At the r2SCAN's bands fitted to HSE06's (with spin-orbit coupling) level, lead selenohypodiphosphate [P21/c] (temperature: 900, bands: hse06, carriers: electrons, doping: 19) shows a HSE06+SOC band gap of the bands used of 2.04 eV.